First-principles data

[r2SCAN] trigonal Na2Se2Sr (space group P-3m1): mean electron mass = 0.25 m_e
[SCAN+rVV10] chalcopyrite ZnGeAs2 (space group I-42d) (remark: doubtful: it includes the strain energy of another functional's geometry): energy of formation = -0.17 eV/atom; vs expt.: formation enthalpy = -73.2 kJ/mol